With r²SCANh, we obtain for CuAgZnBr4 (P1) (P1 order with 50% unlike pairs) (remark: doubtful: it includes the strain energy of another functional's geometry) a configurational energy (P222 ordering taken as zero) of 21.06 meV/atom.